First-principles data

Crystal; Theory; Remark; Log10 of the desorption rate constant in s⁻¹ (200 °C); Log10 of the desorption rate constant in s⁻¹ (300 °C); Log10 of the desorption rate constant in s⁻¹ (400 °C)
atomic I adsorbed on Sc/Si-terminated ScSi(010) (axes c < a < b); detailed balance with unit sticking on RPBE//rev-vdW-DF2; "the same calculation in rev-vdW-DF2 missed its lab check on binding energies; the program warned about an electronic state"; -22.4; -16.1; -11.7
adsorbed CH3CHCH2 on the Mo–Si-terminated t-MoSi2(110) surface (t = tetragonal); detailed balance with unit sticking on r2SCAN+rVV10//rev-vdW-DF2; the same calculation in rev-vdW-DF2 missed its lab check on binding energies; 3.4; 6.0; 7.8